An O atom (neighbours Ga at 1.79 Å (which has 4 O), In at 2.11 Å (5 O), In at 2.14 Å (6 O); 3.22 Å from the defect) at an O vacancy with one H 2.5 Å away (charge -1; as H on metal; the missing O was bonded to 2 Ga and 1 Zn; the metals nearest to the vacant site are Ga at 1.4 Å, Zn at 1.6 Å, Ga at 2.9 Å, Ga at 3.4 Å and Zn at 3.4 Å) in amorphous In-Ga-Zn oxide (In:Ga:Zn = 2:3:1) was studied in LAK ΔSCF on r2SCAN geometries (remark: not checked against measurements; a learned potential made the glass; metals trap two of the electrons, and in HSE06 such forms are almost never as stable as charge +1; without the cell's charged background, about 0.2 eV higher per unit of positive charge), where its core-level O 1s binding-energy shift (relative to its element's mean in the defect-free film) equals -0.10 eV.
Within PBEsol ΔSCF on HSE06 geometries, an O atom (bonded to 4 In at 2.08 to 2.21 Å; 2.0 Å from the defect's centre; 3.8 Å into the amorphous In2O3 from the interface) at an O vacancy (charge +2; 2.6 Å into the amorphous In2O3 from the interface) in a stack of amorphous HfO2/amorphous In2O3 heterostructure (remark: atoms' shifts narrowly missed their lab check; one small model of the interface; includes a wider rearrangement of the stack) is found to have a core-level O 1s binding-energy shift (relative to the mean line inside the amorphous In2O3 without the defect) of 0.37 eV, an initial-state part of the O 1s shift (relative to the mean line inside the amorphous In2O3 without the defect) of 0.30 eV and a final-state (screening) part of the O 1s shift (relative to the mean line inside the amorphous In2O3 without the defect) of 0.07 eV.
The yttrium vacancy paired with hafnium on the yttrium site in cubic Y2O3 in Ia-3, cubic (charge -2, on the Y site with 6 O at 2.28 Å and the Y site with 6 O at 2.25 to 2.33 Å, atom: O with 3 Y at 2.13 to 2.24 Å, 2.6 Å from the defect) was studied in r2SCAN ΔSCF (remark: such values missed their lab check), where its core-level O 1s binding-energy shift (relative to the perfect crystal) equals -1.27 eV, its initial-state part of the O 1s shift (relative to the perfect crystal) equals -1.25 eV and its final-state (screening) part of the O 1s shift (relative to the perfect crystal) equals -0.02 eV.
Y on Hf's site next to interstitial F in monoclinic HfO2 in P21/c (charge -2, atom: O with 2 Hf at 2.00 to 2.08 Å, 1 Y at 2.25 Å, 1 F at 2.32 Å and 1 O at 2.42 Å, 2.2 Å from the defect) was studied in r2SCAN ΔSCF (remark: such values missed their lab check), where its core-level O 1s binding-energy shift (relative to the same site in the perfect crystal) equals -1.10 eV, its core-level O 1s binding-energy shift (relative to the mean over O's sites in the perfect crystal) equals -1.35 eV, its initial-state part of the O 1s shift (relative to the same site in the perfect crystal) equals -1.09 eV and its final-state (screening) part of the O 1s shift (relative to the same site in the perfect crystal) equals -0.01 eV.
Within PBEsol ΔSCF on HSE06 geometries, an O atom (bonded to 1 Zn at 2.04 Å and 2 In at 2.11 to 2.16 Å; 2.8 Å from the defect's centre; 2.6 Å into the amorphous InGaZn4O7 from the interface) at interstitial O (charge -2; 2.2 Å into the amorphous InGaZn4O7 from the interface) in a stack of amorphous Al2O3/amorphous InGaZn4O7 heterostructure (remark: atoms' shifts narrowly missed their lab check; one small model of the interface; includes a wider rearrangement of the stack) is found to have a core-level O 1s binding-energy shift (relative to the mean line inside the amorphous InGaZn4O7 without the defect) of -1.02 eV, an initial-state part of the O 1s shift (relative to the mean line inside the amorphous InGaZn4O7 without the defect) of -0.96 eV and a final-state (screening) part of the O 1s shift (relative to the mean line inside the amorphous InGaZn4O7 without the defect) of -0.06 eV.
An O atom (neighbours Ga at 1.86 Å (which has 4 O), Ga at 1.86 Å (4 O), Ga at 2.08 Å (5 O), Zn at 2.38 Å (4 O); 3.11 Å from the defect) at an O vacancy holding one H (charge -1; as H on metal; the missing O was bonded to 1 In, 1 Ga and 1 Zn; nearest metals Zn at 2.2 Å, Ga at 2.2 Å, In at 2.5 Å, Ga at 2.8 Å and Zn at 3.1 Å) in amorphous In-Ga-Zn oxide (In:Ga:Zn = 1:4:1) was studied in r2SCAN ΔSCF (remark: not checked against measurements; a learned potential made the glass; it may ionize in a larger cell; metals trap two of the electrons, and in HSE06 such forms are almost never as stable as charge +1; without the cell's charged background, about 0.2 eV higher per unit of positive charge), where its core-level O 1s binding-energy shift (relative to its element's mean in the defect-free film) equals 0.47 eV.
Within r2SCAN ΔSCF on HSE06 geometries, an O atom (bonded to 1 B at 1.36 Å and 1 Si at 1.63 Å with an angle of 141°; bonded to the added B; 1.7 Å into the amorphous SiO2 from the interface) at a Si dangling bond (backed by two O and one Si) with B in place of the Si (charge 0; 1.1 Å into the amorphous SiO2 from the interface) in a stack of SiO2/Si0.75Ge0.25(110) system with the in-plane lattice parameter fixed to that of Si (remark: atoms' shifts narrowly missed their lab check; one small model of the interface) is found to have a core-level O 1s binding-energy shift (relative to the same atom without the defect) of 0.33 eV.
Within r2SCAN ΔSCF, silicon on the hafnium site paired with scandium on the hafnium site in HfZrO4 in Pc, monoclinic (polar orthorhombic phase, Hf and Zr in alternate (001) planes, charge -1, atom: O with 2 Zr at 2.05 to 2.15 Å, 1 Sc at 2.06 Å and 1 Si at 2.66 Å, 2.1 Å from the defect) (remark: such values missed their lab check) is found to have a core-level O 1s binding-energy shift (relative to the same site in the perfect crystal) of -0.93 eV, a core-level O 1s binding-energy shift (relative to the mean over O's sites in the perfect crystal) of -0.72 eV, an initial-state part of the O 1s shift (relative to the same site in the perfect crystal) of -0.79 eV and a final-state (screening) part of the O 1s shift (relative to the same site in the perfect crystal) of -0.14 eV.
An O atom (neighbours Ga at 1.85 Å (which has 4 O), Zn at 1.93 Å (4 O), Zn at 2.03 Å (4 O)) in amorphous oxide with a metal composition of In:Ga:Zn = 1:3:6 (pristine, quenched model 8) was studied in r2SCAN ΔSCF (remark: not checked against measurements; a learned potential made the glass), where its core-level O 1s binding-energy shift (relative to its element's mean in the defect-free film) equals -0.17 eV.
An O atom (neighbours In at 2.20 Å (which has 6 O), In at 2.22 Å (6 O), In at 2.23 Å (5 O), In at 2.28 Å (5 O); 2.51 Å from the defect) at interstitial H (charge -1; as H on metal; nearest metals In at 1.9 Å, In at 1.9 Å, Ga at 3.2 Å, Ga at 3.3 Å and Ga at 3.3 Å) in amorphous oxide with a metal composition of In:Ga:Zn = 3:1:1 was studied in r2SCAN ΔSCF (remark: not checked against measurements; a learned potential made the glass; usually not the lowest form at this charge; without the cell's charged background, about 0.2 eV higher per unit of positive charge), where its core-level O 1s binding-energy shift (relative to its element's mean in the defect-free film) equals -0.44 eV.
Within HSE06 ΔSCF on r2SCAN geometries, an O atom (neighbours Ga at 1.81 Å (which has 4 O), Ga at 2.03 Å (6 O), Ga at 2.05 Å (5 O), Ga at 2.19 Å (5 O); 2.34 Å from the defect) at an O vacancy (charge +2; the missing O was bonded to 3 Ga; nearest metals Ga at 2.1 Å, Ga at 2.5 Å, Ga at 2.8 Å, Ga at 3.1 Å and Ga at 3.2 Å) in amorphous indium gallium oxide with an atomic In:Ga ratio of 1:5 (remark: not checked against measurements; a learned potential made the glass; without the cell's charged background, about 0.2 eV higher per unit of positive charge) is found to have a core-level O 1s binding-energy shift (relative to its element's mean in the defect-free film) of 0.38 eV.
Within HSE06 ΔSCF on r2SCAN+rVV10 geometries, an O atom (bonded to H and C, and to Si of the surface) of intact adsorbed EtOH on (100)-oriented Si0.5Ge0.5 with a bare surface (tilted dimers, p(2×2) superstructure) (coverage = 0.82/nm2) (remark: not checked against measurements; one random arrangement of the alloy) is found to have a core-level O 1s binding-energy shift (relative to O bonded to H and C in gaseous EtOH) of 0.80 eV.
An O atom (bonded to 4 Al at 1.75 to 2.22 Å; 3.0 Å from the defect's centre; 2.2 Å into the amorphous Al2O3 from the interface) at an O vacancy (charge +2; 3.0 Å into the amorphous Al2O3 from the interface) in a stack of amorphous ZrO2 on amorphous Al2O3 was studied in PBEsol ΔSCF on HSE06 geometries (remark: atoms' shifts narrowly missed their lab check; one small model of the interface; includes a wider rearrangement of the stack), where its core-level O 1s binding-energy shift (relative to the same atom without the defect) equals 0.85 eV, its initial-state part of the O 1s shift (relative to the same atom without the defect) equals 0.92 eV and its final-state (screening) part of the O 1s shift (relative to the same atom without the defect) equals -0.07 eV.
Hf on Zr's site next to interstitial F in monoclinic ZrO2 in P21/c (charge -1, atom: O with 2 Zr at 2.07 Å, 1 Hf at 2.13 Å and 1 F at 2.45 Å, 2.1 Å from the defect) was studied in PBEsol ΔSCF on r2SCAN geometries (remark: such values missed their lab check), where its core-level O 1s binding-energy shift (relative to the same site in the perfect crystal) equals -0.25 eV and its core-level O 1s binding-energy shift (relative to the mean over O's sites in the perfect crystal) equals -0.47 eV.
Within HSE06 ΔSCF, an O atom (bonded to 1 H at 0.96 Å and 2 Hf at 2.13 to 2.18 Å; bonded to the added H; 2.3 Å into the amorphous HfO2 from the interface) at an O vacancy with added H (charge +1; 1.7 Å into the amorphous HfO2 from the interface) in a stack of Si(001)–HfO2 interface (remark: atoms' shifts narrowly missed their lab check; one small model of the interface; atoms move off their sites; the passivant doesn't stay bonded at the defect) is found to have a core-level O 1s binding-energy shift (relative to the mean line inside the amorphous HfO2 without the defect) of 1.83 eV.
An O atom (neighbours Zn at 2.00 Å (which has 4 O), Zn at 2.00 Å (3 O), Zn at 2.14 Å (4 O), In at 2.22 Å (6 O); 3.25 Å from the defect) at an O vacancy (charge 0; the missing O was bonded to 4 Zn; nearest metals Zn at 1.6 Å, Zn at 1.8 Å, Zn at 1.8 Å, Zn at 2.2 Å and Zn at 2.7 Å) in amorphous In-Zn oxide (In:Zn = 1:5) was studied in r2SCAN ΔSCF (remark: not checked against measurements; a learned potential made the glass; it may ionize in a larger cell), where its core-level O 1s binding-energy shift (relative to its element's mean in the defect-free film) equals -0.26 eV.
An O atom (bonded to 1 H at 0.96 Å and 1 Si at 1.65 Å with an angle of 115°; bonded to the added H; 1.3 Å into the amorphous SiO2 from the interface) at interstitial H (charge +1; 2.1 Å into the amorphous SiO2 from the interface) in a stack of orthorhombic-phase (100) Hf0.5Zr0.5O2 on top of a-SiO2 was studied in HSE06 ΔSCF (remark: atoms' shifts narrowly missed their lab check; one small model of the interface; the alloy is an ordered stand-in), where its core-level O 1s binding-energy shift (relative to the same atom without the defect) equals 2.51 eV.
Within r2SCAN ΔSCF on HSE06 geometries, an O atom (bonded to 3 Al at 1.73 to 1.88 Å; 3.7 Å from the defect's centre; 5.4 Å into the amorphous Al2O3 from the other interface) at an O vacancy (charge 0; 4.4 Å into the amorphous Al2O3 from the interface) in a stack of amorphous Al2O3/amorphous SiO2 heterostructure (remark: atoms' shifts narrowly missed their lab check; one small model of the interface; includes a wider rearrangement of the stack; atoms move off their sites) is found to have a core-level O 1s binding-energy shift (relative to the same atom without the defect) of 0.74 eV.
An O atom (bonded to 1 C at 1.44 Å and 1 Si at 1.62 Å with an angle of 122°; 2.6 Å from the defect's centre; 1.0 Å into the amorphous SiO2 from the interface) at a Si dangling bond (backed by three C) (charge 0; spin moment 1 μB; 0.4 Å into the 4H-SiC from the interface) in a stack of SiO2 on (1-100) 4H-SiC was studied in HSE06 ΔSCF (remark: atoms' shifts narrowly missed their lab check; one small model of the interface; the mean of any spin-split line), where its core-level O 1s binding-energy shift (relative to the same atom without the defect) equals -0.11 eV.
Ti on In's site next to a vacancy of In in bixbyite In2O3 in Ia-3 (charge -2, on the In site with 6 O at 2.18 Å and the In site with 6 O at 2.13 to 2.23 Å, atom: O with 1 Ti at 1.93 Å and 2 In at 2.09 to 2.12 Å, 1.9 Å from the defect) was studied in PBEsol ΔSCF on r2SCAN geometries (remark: such values missed their lab check), where its core-level O 1s binding-energy shift (relative to the perfect crystal) equals -1.05 eV.
An O atom (bonded to 1 Ga at 1.84 Å and 2 In at 2.12 to 2.17 Å; 5.5 Å from the defect's centre; 3.4 Å into the amorphous InGaZnO4 from the other interface) at an O vacancy (charge 0; 6.5 Å into the amorphous InGaZnO4 from the interface) in a stack of amorphous HfO2/amorphous InGaZnO4 heterostructure was studied in r2SCAN ΔSCF on HSE06 geometries (remark: atoms' shifts narrowly missed their lab check; one small model of the interface), where its core-level O 1s binding-energy shift (relative to the mean line inside the amorphous InGaZnO4 without the defect) equals -0.04 eV.
Within LAK ΔSCF on r2SCAN geometries, an O atom (neighbours Ga at 1.87 Å (which has 4 O), Zn at 2.00 Å (4 O), In at 2.04 Å (4 O); 2.48 Å from the defect) at an O vacancy (charge +2; the missing O was bonded to 1 In, 1 Ga and 1 Zn; nearest metals In at 2.2 Å, Ga at 2.3 Å, Zn at 2.4 Å, Zn at 3.2 Å and Zn at 3.3 Å) in amorphous oxide with a metal composition of In:Ga:Zn = 1:1:2 (remark: not checked against measurements; a learned potential made the glass; without the cell's charged background, about 0.2 eV higher per unit of positive charge) is found to have a core-level O 1s binding-energy shift (relative to its element's mean in the defect-free film) of 0.39 eV.
An O atom (bonded to 2 Al at 1.77 to 1.78 Å and 1 Ga at 1.83 Å; 2.4 Å from the defect's centre; 0.2 Å into the amorphous Al2O3 from the interface) at an O vacancy (charge 0; 1.9 Å into the amorphous Al2O3 from the interface) in a stack of amorphous Al2O3 on amorphous InGa3Zn2O8 was studied in r2SCAN ΔSCF on HSE06 geometries (remark: atoms' shifts narrowly missed their lab check; one small model of the interface), where its core-level O 1s binding-energy shift (relative to the mean line inside the amorphous Al2O3 without the defect) equals -0.04 eV.
Within r2SCAN ΔSCF on r2SCAN+rVV10 geometries, an O atom (in a molecule with no bond to the surface; bonded to H and C; accepting an H bond from N, donating an H bond to N) of intact adsorbed acetic acid on amorphous Si3N4 with 4.3 NH2 and 4.3 NH per nm² (coverage 0.86 per nm²) (remark: not checked against measurements; one small patch, and a learned potential made the glass; the surface is metastable, as it has a lower form) is found to have a core-level O 1s binding-energy shift (relative to O bonded to H and C in gaseous AcOH) of -3.23 eV, an initial-state part of the O 1s shift (relative to O bonded to H and C in gaseous AcOH) of -1.40 eV and a final-state (screening) part of the O 1s shift (relative to O bonded to H and C in gaseous AcOH) of -1.83 eV.
Within r2SCAN ΔSCF, an O atom (of a hydroxyl; neighbours In at 2.19 Å (which has 5 O), In at 2.28 Å (6 O), In at 2.32 Å (5 O); H at 0.978 Å; 0.98 Å from the defect) at interstitial H (charge -1; as a hydroxyl; nearest metals In at 2.4 Å, In at 2.7 Å, In at 2.7 Å, In at 3.3 Å and In at 3.4 Å) in amorphous indium zinc oxide with an atomic In:Zn ratio of 2:1 (remark: a learned potential made the glass; it may ionize in a larger cell; metals trap two of the electrons, and in HSE06 such forms are almost never as stable as charge +1; without the cell's charged background, about 0.2 eV higher per unit of positive charge) is found to have a core-level O 1s binding-energy shift (relative to its element's mean in the defect-free film) of 1.70 eV.
An O atom (neighbours Ga at 1.86 Å (which has 5 O), Ga at 1.87 Å (5 O), Zn at 1.93 Å (4 O); 3.87 Å from the defect) at an O vacancy holding one H (charge +1; as H on metal; the missing O was bonded to 3 Ga; nearest metals Ga at 1.6 Å, Ga at 2.2 Å, Ga at 2.7 Å, Zn at 3.2 Å and Ga at 3.5 Å) in amorphous Ga-Zn oxide (Ga:Zn = 2:1) was studied in LAK ΔSCF on r2SCAN geometries (remark: not checked against measurements; a learned potential made the glass; without the cell's charged background, about 0.2 eV higher per unit of positive charge), where its core-level O 1s binding-energy shift (relative to its element's mean in the defect-free film) equals -0.17 eV.
Within LAK ΔSCF on r2SCAN geometries, an O atom (of a hydroxyl; neighbours In at 2.19 Å (which has 5 O), In at 2.21 Å (6 O); H at 0.972 Å; 0.97 Å from the defect) at interstitial H (charge +1; as a hydroxyl; nearest metals In at 2.4 Å, In at 2.6 Å, Ga at 2.8 Å, In at 2.8 Å and In at 3.0 Å) in amorphous indium gallium oxide with an atomic In:Ga ratio of 3:1 (remark: a learned potential made the glass; includes a lasting rearrangement of the glass; without the cell's charged background, about 0.2 eV higher per unit of positive charge) is found to have a core-level O 1s binding-energy shift (relative to its element's mean in the defect-free film) of 1.48 eV.
Within HSE06 ΔSCF on r2SCAN geometries, an O atom (of a hydroxyl; neighbours Ga at 1.98 Å (which has 4 O), In at 2.17 Å (6 O); H at 0.978 Å; 0.98 Å from the defect) at interstitial H (charge -1; as a hydroxyl; nearest metals Ga at 2.4 Å, In at 2.5 Å, In at 2.8 Å, In at 3.0 Å and In at 3.6 Å) in amorphous oxide with a metal composition of In:Ga:Zn = 3:2:1 (remark: a learned potential made the glass; it may ionize in a larger cell; metals trap two of the electrons, and in HSE06 such forms are almost never as stable as charge +1; without the cell's charged background, about 0.2 eV higher per unit of positive charge) is found to have a core-level O 1s binding-energy shift (relative to its element's mean in the defect-free film) of 2.07 eV.
Within HSE06 ΔSCF on r2SCAN geometries, the O atom (of those within 4 Å) whose 1s level changes most at an O vacancy (charge +2) in amorphous oxide with a metal composition of In:Ga:Zn = 1:3:2 (remark: not checked against measurements; a learned potential made the glass; without the cell's charged background, about 0.2 eV higher per unit of positive charge; some sites include a lasting rearrangement of the glass) is found to have a core-level O 1s binding-energy shift (relative to its element's mean in the defect-free film, mean over 33 sites) of 0.37 eV, a core-level O 1s binding-energy shift (relative to its element's mean in the defect-free film, lowest of 33 sites) of -0.68 eV, a core-level O 1s binding-energy shift (relative to its element's mean in the defect-free film, highest of 33 sites) of 1.02 eV and a core-level O 1s binding-energy shift (relative to its element's mean in the defect-free film, mean over the 5 sites where it's bonded to 1 In and 2 Ga) of 0.51 eV.
Within r2SCAN ΔSCF on HSE06 geometries, an O atom (bonded to 3 Hf at 1.97 to 2.66 Å; 2.8 Å from the defect's centre; 2.5 Å into the amorphous HfO2 from the SiO2/HfO2 interface nearest the channel's upper face) at an O vacancy (charge 0; 2.9 Å into the amorphous HfO2 from the SiO2/HfO2 interface nearest the channel's upper face) in a stack of HfO2/SiO2/Si(110) (remark: atoms' shifts narrowly missed their lab check; one small model of the interface; includes this model's interface dipole; not converged with the cell's size) is found to have a core-level O 1s binding-energy shift (relative to the mean line inside the amorphous SiO2 on the channel's upper face without the defect) of -2.23 eV.
The O atom (of those within 4 Å) whose 1s level changes most at an O vacancy (charge 0) in reduced-density amorphous InGaZnO4 (ρ = 4.75 g cm⁻³) was studied in r2SCAN ΔSCF (remark: not checked against measurements; a learned potential made the glass; some sites aren't minima in HSE06; some sites include a lasting rearrangement of the glass), where its core-level O 1s binding-energy shift (relative to its element's mean in the defect-free film, mean over 32 sites) equals -0.19 eV, its core-level O 1s binding-energy shift (relative to its element's mean in the defect-free film, lowest of 32 sites) equals -1.01 eV, its core-level O 1s binding-energy shift (relative to its element's mean in the defect-free film, highest of 32 sites) equals 0.66 eV and its scatter (1σ) of the core-level O 1s binding-energy shift (over 32 sites) equals 0.45 eV.
An O atom (bonded to 2 Hf at 2.00 to 2.20 Å and 1 Ta at 2.02 Å; 3.7 Å from the defect's centre; 1.8 Å into the monoclinic HfO2(001) from the electrode's outer plane) at Al on Hf's site (3.2 Å into the monoclinic HfO2(001) from the electrode's outer plane) in a stack of TaN(001)/m-HfO2(001)/TaN(001) stack was studied in PBEsol ΔSCF on r2SCAN geometries (remark: atoms' shifts narrowly missed their lab check; one small model of the interface; the stack has a lower, rebuilt form; includes a wider rearrangement of the stack; atoms move off their sites; the shift's zero is unsure by a few tenths of an eV), where its core-level O 1s binding-energy shift (relative to the mean line 3 to 5.5 Å from the metal in the monoclinic HfO2(001) without the defect) equals -0.61 eV, its initial-state part of the O 1s shift (relative to the mean line 3 to 5.5 Å from the metal in the monoclinic HfO2(001) without the defect) equals -0.54 eV and its final-state (screening) part of the O 1s shift (relative to the mean line 3 to 5.5 Å from the metal in the monoclinic HfO2(001) without the defect) equals -0.07 eV.